Calculated properties

Q: What does RPA@r2SCAN give for rhombohedral SrCaPt3Cu in R3m, #160?
A: The energy of mixing from Ca2Pt3Cu and Sr2Pt3Cu in the R-3m structure is 8.698 meV/atom.